DFT results

r2SCAN+rVV10 gives a free-standing (100) film of 6 cation layers cut from anatase (I41/amd) TiO2 (bare) (remark: not checked against measurements) an average cation Bader charge in cation layer 1 from the surface (averaged over both surfaces) of 2.28 e, an average cation Bader charge in cation layer 2 from the surface (averaged over both surfaces) of 2.33 e and an average cation Bader charge in cation layer 3 from the surface (averaged over both surfaces) of 2.36 e. r2SCAN-D4//ωB97X-D3(BJ) predicts that dissociative ionization of gas-phase SiHCl2 by electron impact to give SiCl2⁺ + H + 2e⁻ (remark: not checked against measurements) has a thermochemical threshold E_th(0 K) of 11.54 eV. r2SCAN+rVV10 gives Ba-substituted m-phase Hf0.5Zr0.5O2 (P21/c) with a Ba cation fraction of 3.12% and a compensating O-vacancy fraction of 1.56% (stress-free, one quasi-random Zr16Hf15BaO63 cell) a direction-averaged clamped-strain static permittivity of 18.9, a smallest principal component of the clamped static dielectric tensor of 15.6, a median principal value of the static relative permittivity tensor, constant strain of 20.1 and a highest principal static relative permittivity at constant strain of 20.9. ωB97X-D3(BJ) predicts that gaseous SiH2(OH2)⁻ (doublet, in loosely held pieces, anion of: aquadihydridosilicon) has a zero-point vibrational energy of 0.956 eV, a lowest harmonic vibrational frequency of 105 1/cm and a maximum harmonic wavenumber ν̃_max of 3888 1/cm. RPBE on rescaled rev-vdW-DF2 geometries predicts that P absorbed interstitially just under the Al-terminated Al3Ta(110) surface (1.4 P atoms/nm², most stable site 2.15 to 5 Å deep) (remark: the same calculation in rev-vdW-DF2 missed its lab check on pure metals; metastable, as a structure with a displaced host atom lies over 1 eV lower) has an incorporation energy of P with μ_P = E(PH3) − 3/2 E(H2) (gas-phase molecules, negative when exothermic) of 3.78 eV and an energy relative to adsorbed P of 4.35 eV. CCSD(T)//PBE0-D3(BJ) predicts that the gas-phase reaction Rh(acac)(chd) + NH3 → Rh(NH2)(chd) + Hacac (acac: acetylacetonato, chd: 1,3-cyclohexadiene) (remark: not checked against measurements) has a ΔH_298K for the reaction of 137.1 kJ mol⁻¹. optB88-vdW//rev-vdW-DF2 gives Mo((CH3)3CN)(NH) adsorbed on Mo/N-terminated β-Mo2N(001) (remark: the same calculation in rev-vdW-DF2 missed its lab check; the program warned about an electronic state) an energy of formation from Mo(s), CH4(g), NH3(g) and H2(g) of 1.11 eV. RPBE//rev-vdW-DF2 gives the splitting of SiBr3N(CH3)2* into N(CH3)2* and SiBr3* on the tetragonal WSi2(112) surface with silicon as the outermost layer (remark: the saddle is mainly another motion than the bond's breaking; further bonds break past the saddle; the reactant is unbound in this method, so this means little) an activation energy from the adsorbed reactant of 0.82 eV.